Computed values

rhombohedral MgGePAs in R3m by HSE06 => calculated bandgap energy 0.00 eV
cubic Ti₂CoGe in F4̄3m by WC => magnetization M 0.71 Bohr magnetons per atom